{"formula": "HfCu₂Se₃", "sg": "P2₁/m, No. 11", "case": "sheet, 1 layer", "xc": "vdW-DF-C09", "ionization potential [eV]": 5.00}
{"formula": "TaYN₂O", "sg": "Pmc2₁, No. 26", "case": "(110) surface plane, 6.3 Å film", "xc": "PBEsol", "ionization potential [eV]": 6.14}
{"formula": "YCuOSe", "sg": "P4/nmm", "case": "(100) surface, 5.8 Å film", "xc": "mBEEF", "ionization potential [eV]": 3.56}
{"formula": "PtNiO₃", "sg": "R3̄, No. 148", "case": "(112̄0) surface plane, 10.3 Å film", "xc": "AM05", "remark": "not the ground state", "ionization potential [eV]": 5.94}